DFT results

MgZn2P2 (P-4m2) by DFT (r2SCAN) -> magnetic moment 0.00 Bohr magnetons per atom
CsMo3S3 (P63/m) by DFT (r2SCAN) -> magnetic moment 0.00 Bohr magnetons per atom
SrPd4Si (Pnma) by DFT (r2SCAN) -> magnetic moment 0.00 Bohr magnetons per atom
Li2CrO4 (R-3) by r²SCAN+U -> magnetic moment 0.00 Bohr magnetons per atom
TiSb12O20 (I23) by DFT (r2SCAN) -> magnetic moment 0.00 Bohr magnetons per atom
AgBi5S8 (F-43m) by hybrid DFT (HSE06) -> magnetic moment 0.00 Bohr magnetons per atom
KRuO4 (I4_1/a) by DFT (r2SCAN) -> magnetic moment 0.00 Bohr magnetons per atom
Lu6Ni2Sn (Immm) by DFT (r2SCAN) -> magnetic moment 0.00 Bohr magnetons per atom
MgZn3O4 (Cm) by hybrid DFT (HSE06) -> magnetic moment 0.00 Bohr magnetons per atom
B2 ScAl by DFT (r2SCAN) -> magnetic moment 0.00 Bohr magnetons per atom
MgFe2Cr3O8 (R3m) by r²SCAN+U -> magnetic moment 0.00 Bohr magnetons per atom
CdGa2SnAs4 (I-42m) by DFT (r2SCAN) -> magnetic moment 0.00 Bohr magnetons per atom
ScInTe3 (Cmc21) by DFT (r2SCAN) -> magnetic moment 0.00 Bohr magnetons per atom
Fe2MnGa (I4/mmm) by DFT (r2SCAN) (remark: the magnetic order is undecided) -> magnetic moment 2.26 Bohr magnetons per atom
TaMnCo4 (F-43m) by DFT (r2SCAN) -> magnetic moment 1.55 Bohr magnetons per atom
CuMn2F9 (P-3m1) by r²SCAN+U -> magnetic moment 0.50 Bohr magnetons per atom